{"compound": "clean anatase TiO₂(101)", "system": "reaction Ti* + TaCl5(g) → [1 Ta in Ti's place, with 1 Cl adsorbed]* + TiCl4(g) at a top Ti atom (originally bonded to 5 O), surface area of 1.55 nm² per cell", "method": "HSE06-D3(BJ)//r²SCAN+rVV10", "remark": "not checked against measurements", "reaction energy of the conversion [eV]": -1.18}
{"compound": "bare amorphous Al2O3", "system": "reaction Al* + NbF5(g) → [1 Nb in Al's place, with 2 F adsorbed]* + AlF3(g) at a top Al atom (originally bonded to 3 O), 1.11 nm² cell", "method": "r²SCAN+rVV10", "remark": "not checked against measurements; one patch of a glass that a learned potential made", "reaction energy of the conversion [eV]": -1.55}
{"compound": "bare (101̄0) face of hexagonal wurtzite ZnO", "system": "reaction Zn* + Al(CH3)3(g) → [1 Al in Zn's place, with 1 CH3 adsorbed]* + Zn(CH3)2(g) at a top Zn atom (originally bonded to 3 O), surface area of 1.34 nm² per cell", "method": "RPBE//r²SCAN+rVV10", "remark": "not checked against measurements", "reaction energy of the conversion [eV]": -2.57}
{"compound": "clean In₂O₃(111), bixbyite (D5_3) structure", "system": "reaction In* + MoF6(g) → [1 Mo in In's place, with 3 F adsorbed]* + InF3(g) at a top In atom (originally bonded to 5 O), surface area of 1.78 nm² per cell", "method": "r²SCAN+rVV10", "remark": "not checked against measurements", "reaction energy of the conversion [eV]": -0.95}
{"compound": "pristine β-Ga₂O₃(010)", "system": "reaction Ga* + B(CH3)3(g) → [1 B in Ga's place]* + Ga(CH3)3(g) at a top Ga atom (originally bonded to 3 O), surface area of 1.37 nm² per cell", "method": "HSE06-D3(BJ)//r²SCAN+rVV10", "remark": "not checked against measurements; the surface is metastable, as it has a lower form", "reaction energy of the conversion [eV]": -0.91}
{"compound": "uncovered monoclinic HfO₂ (1̄11)", "system": "reaction Hf* + TiCl4(g) → [1 Ti in Hf's place]* + HfCl4(g) at a top Hf atom (originally bonded to 6 O), surface area of 1.31 nm² per cell", "method": "HSE06-D3(BJ)//r²SCAN+rVV10", "remark": "not checked against measurements", "reaction energy of the conversion [eV]": 0.65}
{"compound": "bare MgO(100) surface", "system": "reaction Mg* + AlCl3(g) → [1 Al in Mg's place, with 1 Cl adsorbed]* + MgCl2(g) at a top Mg atom (originally bonded to 5 O), surface area of 1.41 nm² per cell", "method": "ωB97M-V//r²SCAN+rVV10", "remark": "not checked against measurements", "reaction energy of the conversion [eV]": -0.74}